## a-InGaZnO<sub>4</sub>, O atom (bonded to 2 In and 2 Zn; 2.67 Å from the defect) at interstitial H (charge +1; as a hydroxyl; nearest metals Ga at 2.4 Å, Zn at 2.5 Å, Zn at 2.7 Å, Zn at 2.8 Å and Ga at 3.0 Å)
r²SCAN results
remark: such values missed their lab check; a learned potential made the glass
nuclear quadrupole coupling constant C_Q of ¹⁷O: -2.87 MHz
EFG tensor asymmetry: 0.75